| Crystal | Space group | System | Theory | Remark | Result |
|---|---|---|---|---|---|
| LaTi2Ga4 | I4/mmm | (100)-oriented surface, 6.8 Å thick | r²SCAN+SOC | - | D(E) averaged from about 0.2 eV below to about 0.2 eV above EF 1.073 states/eV per atom |
| Y2NiGe6 | Amm2 | (010)-oriented surface, 5.9 Å thick | HSE06 | - | D(E) averaged from about 0.2 eV below to about 0.2 eV above EF 0.412 states/eV per atom |
| NiAu | P4/nmm | (100)-oriented surface, 11.3 Å thick | r²SCAN | - | D(E) averaged from about 0.2 eV below to about 0.2 eV above EF 0.632 states/eV per atom; degree of spin polarisation around EF -49.51 %; maximum atom-resolved spin moment 0.963 μ_B |
| CaHgSn | - | (10-10) film, about 8 Å thick | HISS+SOC | - | D(E) averaged from about 0.2 eV below to about 0.2 eV above EF 0.452 states/eV per atom |
| Ti4NiZn | P4/mmm | - | r²SCAN+rVV10 | - | D(E) averaged from about 0.2 eV below to about 0.2 eV above EF 0.724 states/eV per atom |
| AuAg5 | P-62m | (10-10) surface, 4.3 Å film | PBEsol | doubtful | D(E) averaged from about 0.2 eV below to about 0.2 eV above EF 0.340 states/eV per atom |
| Pd2AuSn4 | R-3m | (10-11)-oriented surface, 3.7 Å thick | optB88-vdW | - | D(E) averaged from about 0.2 eV below to about 0.2 eV above EF 0.705 states/eV per atom |
| WReS3Se | Cm | isolated sheet, 1L | LDA | - | D(E) averaged from about 0.2 eV below to about 0.2 eV above EF 0.547 states/eV per atom |